Task: estimate the PET-OMat-S (machine-learned potential) result for KEuPd5Cu5 (Cmm2) (+0.75% biaxial strain in the (001) plane).
Answer: strain energy 0.845 meV atom⁻¹ and direction-averaged in-plane stress σip (positive for tension) 1.022 GPa

Task: estimate the PET-OMat-S (machine-learned potential) result for L10 NiCu (under uniaxial strain of +1% in the [110] direction, other dimensions fixed).
Answer: strain energy 0.780 meV atom⁻¹ and axial stress under uniaxial loading (tensile positive) 2.189 GPa

Task: estimate the RPBE+D3 result for Hg2ZnTe3 (C2) ((001) biaxial strain, ε∥ = +2%, ε⊥ = 0).
Answer: strain energy 4.207 meV atom⁻¹ and direction-averaged in-plane stress σip (positive for tension) 1.072 GPa

Task: estimate the SevenNet-l3i5 (machine-learned potential) result for WMoN2 (Pmma) (under uniaxial strain of +3% in the [010] direction, other dimensions fixed).
Answer: strain energy 12.96 meV atom⁻¹ and axial stress under uniaxial loading (tensile positive) 12.89 GPa

Q: What does MEAM (force field) give for MnFe4Co3 (Cmm2) (+1.5% biaxial strain in the (001) plane)?
A: The strain energy is 5.099 meV atom⁻¹ and the direction-averaged in-plane stress σip (positive for tension) is 4.579 GPa.

Q: What does MACE-MPA-0 (machine-learned potential) give for In2MnSnTe4 (I-42m) ((001)-plane biaxial strain: -1.6%)?
A: The strain energy is 1.202 meV atom⁻¹ and the direction-averaged in-plane stress σip (positive for tension) is -0.362 GPa.

Task: estimate the PBE result for sphalerite (zinc sulphide) (-0.8% axial strain in the [110] direction).
Answer: strain energy 0.364 meV atom⁻¹ and axial stress under uniaxial loading (tensile positive) -0.722 GPa

Task: estimate the AM05 result for In2GaSb3 (Imm2) (+1.2% axial strain in the [100] direction).
Answer: strain energy 0.736 meV atom⁻¹ and axial stress under uniaxial loading (tensile positive) 0.655 GPa

Task: estimate the PBEsol result for Na4SeSO8 (F222) (-3.6% axial strain in the [100] direction).
Answer: strain energy 3.516 meV atom⁻¹ and axial stress under uniaxial loading (tensile positive) -2.377 GPa

Q: What does PBEsol give for a free-standing 2D crystal of SbVC2 (+1.2% in-plane biaxial strain)?
A: The strain energy is 4.362 meV atom⁻¹ and the mean normal membrane stress (tension positive) is 2.671 N/m.

Task: estimate the PBE result for Al3PAs2 (I-4m2) (+3.6% axial strain in the [001] direction).
Answer: strain energy 7.153 meV atom⁻¹ and axial stress under uniaxial loading (tensile positive) 2.946 GPa

Task: estimate the SevenNet-l3i5+D3(BJ) (machine-learned potential) result for In2Ga3N5 (R3m) ((0001) biaxial strain, ε∥ = +2%, ε⊥ = 0).
Answer: strain energy 11.68 meV atom⁻¹ and direction-averaged in-plane stress σip (positive for tension) 6.810 GPa